Simulation summary

With r²SCAN, we obtain for Cu$_{2}$F$_{9}$NaRb$_{3}$ (space group P$\bar{3}$m1, No. 164) an energy separation to the next valence band of the same spin of 0.93 eV.
With r²SCAN+rVV10, we obtain for NbNiSeTe (space group Pmna, No. 53) a mean imaginary dielectric constant ε₂ due to interband transitions at wavelengths of 800 to 2500 nm of 14.
Calculations on Ba$_{3}$Ga$_{3}$Si$_{2}$ (space group Cmcm, No. 63) with r²SCAN yield an unscreened Drude plasma frequency ħω_p of 2.16 eV, a minimum unscreened plasma energy over polarizations of 1.29 eV, a lowest-energy plasmon of 10.96 eV, a solar energy absorption of an opaque layer of 54 %, a visible light transmittance of a 10 nm film of 31 % and a width of the energy range where the principal components of Re ε differ in sign of 0.23 eV.
Calculations on SrLaGa4 (space group Immm) with r²SCAN yield a mean imaginary dielectric constant ε₂ due to interband transitions at wavelengths of 800 to 2500 nm of 30.